formula, space group, system, theory, remark, result
"bromine-modified reconstructed m-HfO₂(001), with O replaced by 2 Br (2.8 per 100 Å²)", -, "recoil ejection of HfBr2 from the surface, outward-normal kick to the whole HfBr₂ group incl. shared ligands, 3 Hf-O and 2 Br-Hf bonds to the surface, Hf 2.47 Å below the highest atom, 1.06 nm² cell, 0 K, one trajectory, 11.77 eV recoil", r²SCAN molecular dynamics, "may be off, as the trajectory didn't conserve energy well", net potential-energy increase ΔE_p after 20.04 fs 1.36 eV; net potential-energy increase ΔE_p after 44.04 fs 3.76 eV; net potential-energy increase ΔE_p after 71.04 fs 5.33 eV; net potential-energy increase ΔE_p after 104.04 fs 6.47 eV; net potential-energy increase ΔE_p after 146.04 fs 7.73 eV; net potential-energy increase ΔE_p after 203.04 fs 7.84 eV
wurtzite ZnO, P6₃mc, "silver-lithium pair (Ag_Zn–Liᵢ), charge 0, Cs symmetry, local vibrational mode: the 5th highest of 6, mostly of atoms other than the defect's Li, in a phonon gap", r2SCAN meta-GGA, "its lab check passed, but had no case like this", harmonic wavenumber shift Δν for ¹⁸O-for-¹⁶O substitution at one oxygen atom 1.83 Å from the defect's lithium -9.8 cm⁻¹
Al(N(CH3)2)3 adsorbed on Al-terminated θ-CuAl2(001) precovered with 15.9 Al per nm², -, periodic surface cell of 1.83 square nanometres, RPBE//rev-vdW-DF2, the same calculation in rev-vdW-DF2 missed its lab check on clean surfaces; an adsorbed state may be short-lived, adsorption energy E_ads (negative = bound) -1.02 eV; shift in adsorption energy vs. the clean surface (positive if weaker) 0.05 eV
second intermediate in the aqueous cleavage of the Si-O bond of SiH(SiH3)2-OH (a cluster model of silicon) by water, -, "3 further explicit waters, in pure water, associative path; at this point: adduct", B3LYP-D4/C-PCM, -, Si–O(leaving group) distance 1.835 Å
cubic ZnS, -, "nitrogen substituting for sulfur, μ_tot(q = +1) = 0 μB, μ_tot(q = 0) = 1 μB", HSE06 hybrid DFT, it has rearranged away from the named sites; one vibration describes it poorly; such values missed their lab check, "effective vibrational quantum ħΩ at charge +1 along the generalized coordinate Q between charge states +1 and 0 45 meV; Huang–Rhys factor in charge state 0, starting from the geometry of charge state +1 110; effective vibrational quantum ħΩ at charge 0 along the generalized coordinate Q between charge states +1 and 0 29 meV"
"4H-SiC(000-1), with one H on each top C atom, after replacing 9.2 H per nm² by Br", -, "removal of one surface atom as SiBr4(g), 0.98 nm² cell", RPBE//r²SCAN+rVV10, "not checked against measurements; a rebuilt layer, which a real surface needn't reach; an upper bound; its electronic state is in doubt; on the hexagonally stacked one of this polytype's two terraces", "ΔE_rem (minimum over sites found, any ligands supplied by the surface) 0.88 eV"
bare β-Ga2O3(010), -, "reacted SiMe3Cl (split into C3H9Si (on O) and Cl (on Ga)), coverage 0.73 per nm²", r²SCAN on r²SCAN+rVV10 geometries, "the surface is metastable, as it has a lower form; other products may be lower", adsorption-induced vacuum level shift ΔE_vac (relative to the surface without adsorbate) -0.64 eV
"SiCl₃OH(ads) → SiCl₂OH(ads) + Cl(ads) on Mo₃Si(110) (Si termination, O precoverage 11.8 nm⁻²)", -, periodic surface cell of 1.35 square nanometres, r²SCAN+rVV10//rev-vdW-DF2, the same calculation in rev-vdW-DF2 missed its lab check on clean surfaces' barriers; the surface itself rearranges; the layer rearranges into a lower form than its reference; the layer has a lower arrangement that the search missed, reverse reaction barrier with respect to separately adsorbed products 1.26 eV
the product complex of the gas-phase ligand exchange Ir(hfac)(CO)2 + SiH3N(CH3)2 → Ir(N(CH3)2)(CO)2 + SiH3OC(CF3)(CHC(CF3)(O)), -, singlet; hfac: hexafluoroacetylacetonate, PW6B95-D3(BJ)//ωB97X-D3(BJ), not checked against measurements, enthalpy change from the free reactants at 298 K -30.1 kJ/mol
TS for inward diffusion of O at Si-terminated NbSi₂(101̄2), -, "O coverage 9.8 nm⁻² (10 per cell), least strongly bound atom between its lowest-energy surface and subsurface (depth ≤ 2.15 Å) sites, others stay on the surface", rev-vdW-DF2, "the layer reconstructs the surface, and other reconstructions may be lower; the saddle leads to a state with another adatom moved", "largest atomic displacement in the host lattice caused by all the cell's oxygen atoms together 1.51 Å; E_strain of the host lattice (whole cell, due to all O atoms) 6.76 eV"
argutite (GeO₂), -, "gold substituting for germanium, μ_tot(q = 0) = 1 μB, μ_tot(q = -1) = 2 μB", DD-r²SCAN, such values missed their lab check, FWHM at 0 K of the luminescence from hole capture by a centre of charge -1 0.66 eV
"P-3m1 hexagonal La₂O₃ (0001) film, free-standing, 4 cation layers", -, "p(2×2), on each face 1 sets of 3 O exchanged for 2 N per 53 Å² cell, hkl on a = 3.9, b = 3.9, c = 6.1 Å", r²SCAN+rVV10, not checked against measurements, "effective co-ordination number of cation layer 1, counting inwards from each face and averaging the two 4.4; effective co-ordination number of cation layer 2, counting inwards from each face and averaging the two 5.5"
gallium on the hafnium site near the interface of a-HfO₂ on a-In₃GaZn₂O₈, -, "7-coordinated site (all O) in amorphous HfO₂, 2.0 Å away from interface 2", HSE06 hybrid DFT, one site in one model; shallow levels aren't counted, "stable defect charge at E_F − E_V = 0, with E_V that of a-In₃GaZn₂O₈ 1 e; thermodynamically stable charge state for E_F at the a-In₃GaZn₂O₈ CBM -1 e"
substitutional Cu at the Ti site 0.4 Å below the Si/Ti-terminated TiSi(210) surface, -, "b shortest, a longest axis (b < c < a)", BEEF-vdW on rescaled rev-vdW-DF2 geometries, the same calculation in rev-vdW-DF2 missed its lab check on pure metals, "E_sub (Cu replacing Ti, solid Cu and Ti as references) 1.32 eV; energy of segregation from the corresponding site 5.1 Å deep to this site (negative if favorable) -1.52 eV"
baddeleyite (ZrO₂), -, "carbon-hafnium pair (C_O–Hf_Zr), charge +3, spin 1/2, on the O site with 3 Zr at a mean 2.09 Å, about C1 symmetry, nucleus: Zr with 6 O at 2.06 to 2.21 Å and 1 C at 2.33 Å, 2.33 Å from the atom with the most spin", HSE06 hybrid DFT, -, C_Q(⁹¹Zr) 38.4 MHz; EFG asymmetry parameter η 0.22; N↑ − N↓ in the atom's Voronoi cell 0.112 electrons; N_s↑ − N_s↓ in the atom's PAW sphere 0.010 electrons; PAW-sphere p spin population of the atom 0.006 electrons; integrated d spin density inside the atomic PAW sphere 0.074 electrons
a single Ge adatom on Cu(100), -, -, r²SCAN+rVV10, not checked against measurements, ΔE_ads from the free atom (negative = exothermic) -4.448 eV
the gas-phase protolysis In(OH)F2 + H2O → In(OH)2F + HF, -, -, collision-limit rate theory on CCSD(T)//ωB97X-D3(BJ), "the same calculation in ωB97M-V missed its lab check on rates; no saddle was found, and the real rate may be far lower", log10 of an upper limit on the rate constant (cm³ molecule⁻¹ s⁻¹) at 100 °C in the high-pressure limit -12.5; log10 of an upper limit on the rate constant (cm³ molecule⁻¹ s⁻¹) at 200 °C in the high-pressure limit -11.9; log10 of an upper limit on the rate constant (cm³ molecule⁻¹ s⁻¹) at 300 °C in the high-pressure limit -11.5; log10 of an upper limit on the rate constant (cm³ molecule⁻¹ s⁻¹) at 400 °C in the high-pressure limit -11.2
cleavage of SiHCl₃* into SiHCl₂* + Cl* on a CoSi₂(111) slab terminated by Si and pre-covered by 0.7 iPr-dad per nm², -, "1.49 nm² cell, iPr-dad: 1,4-diisopropyl-1,4-diazabutadiene", rev-vdW-DF2, -, "d_TS(Cl-Si), breaking bond 2.22 Å; magnitude of the TS imaginary frequency with the slab atoms held fixed 69 cm⁻¹; net charge on the adsorbate at the saddle point (Bader partitioning) -0.44 e; zero-point energy correction to the forward activation energy -0.04 eV"
saturated AlN(101̄0) with one Al–NH₂ bond per topmost Al and one N–H bond per topmost N, -, "band of the antisymmetric Mo-O stretch of O bonded to Mo (mixed with the twist of NH2 bonded to Al and Mo; one mode per cell) at the reacting site after the step N-H* + MoO2Cl2 → N-MoO2Cl* + HCl, slab model with a cell area of 0.9 nm²", DFT (PBEsol), not checked against measurements; the product may have lower forms, "integrated IR absorption intensity per cell, polarised along the surface normal 1.2 km/mol"
(2×1)-reconstructed Si₀.₅Ge₀.₅(100) with each dimer atom capped by a single H, -, "F atom (in C5H3F6O2; bonded to C; one of 6 alike) of reacted hexafluoroacetylacetone (enol) (turned into C5H3F6O2 (with H from the slab, on Si)), adsorbed at an areal density of 0.82/nm²", PBEsol ΔSCF on r²SCAN+rVV10 geometries, not checked against measurements; one random arrangement of the alloy; other products may be lower, "core-level F 1s binding-energy shift relative to F bonded to C in gaseous Hhfac, a mean over 6 such atoms -1.71 eV"
gaseous CrO2Br, -, name: bromodioxochromium, binary-encounter-Bethe (BEB) theory on G0W0 levels//ωB97X-D3(BJ), not checked against measurements, total ionisation cross section σ_ion for 12 eV electrons 0.0973 Å²; total ionisation cross section σ_ion for 15 eV electrons 1.16 Å²; total ionisation cross section σ_ion for 20 eV electrons 3.41 Å²; total ionisation cross section σ_ion for 30 eV electrons 6.42 Å²; total ionisation cross section σ_ion for 50 eV electrons 9.12 Å²; total ionisation cross section σ_ion for 70 eV electrons 9.89 Å²
clean (110)-oriented molybdenum surface, -, "one impact of a neutral 25 eV Ar atom, arriving at 90° to the surface plane, directed at a point 0.1 Å from the highest molybdenum atom, line of approach 0.10 Å from top Mo and 1.47 Å from Mo 2.1 Å down from the top, target at 0 K, depths beneath the host's outermost atom, negative toward the vacuum", r²SCAN molecular dynamics, "one trajectory, not a mean", net potential-energy increase ΔE_p after 41.7 fs 4.91 eV; net potential-energy increase ΔE_p after 53.7 fs 9.13 eV; net potential-energy increase ΔE_p after 65.3 fs 8.05 eV; net potential-energy increase ΔE_p after 76.8 fs 10.30 eV; net potential-energy increase ΔE_p after 120.3 fs 14.58 eV; net potential-energy increase ΔE_p after 330.8 fs 8.83 eV
alpha-Al₂O₃, -, "yttrium-vacancy pair (Y_Al–V_O), net spin moment: 0 μB for charge +2, 1 μB for charge +1, metastable defect configuration for charge +2", r2SCAN meta-GGA, "such barriers missed their lab check, and real ones can be far lower", "classical electron-capture energy barrier from the crossing of the configuration-coordinate curves, initial charge +2 2.33 eV; ΔE_b for e⁻ capture (Marcus), initial charge state +2 2.06 eV; hole capture barrier E_b (classical, CCD, initial charge state q = +1) 0.25 eV; non-radiative hole-capture barrier by Marcus theory, starting from charge state +1 0.23 eV"
reaction CuH* + H* → Cu* + H2* on Al/Cu-terminated η2-CuAl(001) (axes b < c < a), -, -, rev-vdW-DF2, this method puts whole depositions too far uphill, Δ_rE for separately adsorbed species 0.89 eV